Calculated properties

With HSE06, we obtain for an Y–S defect pair (Y_{Hf}–S_{O}) in m-HfO2 (charge 0, spin 1/2, on the O site with 3 Hf at a mean 2.08 Å, about C1 symmetry, nucleus: Hf with 6 O at 2.07 to 2.19 Å and 1 S at 2.46 Å, 2.46 Å from the atom with the most spin) (remark: this charge is never the stable one; the isotropic part lacks core polarization) a principal ¹⁷⁷Hf hyperfine value (smallest in size) of -12.5 MHz, a principal ¹⁷⁷Hf hyperfine value (middle in size) of -13.1 MHz and a principal ¹⁷⁷Hf hyperfine value (largest in size) of -14.9 MHz. Calculations on Sr on the Hf site (Sr_{Hf}) in ordered Hf0.5Zr0.5O2 (#7) (polar orthorhombic phase, Hf and Zr in alternate (001) planes, charge -1, spin 1/2, about C1 symmetry, nucleus: Hf with 7 O at 2.04 to 2.25 Å, 3.15 Å from the atom with the most spin) with HSE06 (remark: this charge is never the stable one; the isotropic part lacks core polarization) yield a principal ¹⁷⁷Hf hyperfine value (smallest in size) of -5.81 MHz, a principal ¹⁷⁷Hf hyperfine value (middle in size) of -5.88 MHz and a principal ¹⁷⁷Hf hyperfine value (largest in size) of -6.63 MHz.